Calculated properties

Formula; Functional; Remark; Separation work [J/m²]
In(001)/monoclinic HfO₂(111̄); r2SCAN+rVV10; this method failed a lab check: work of separation; 0.604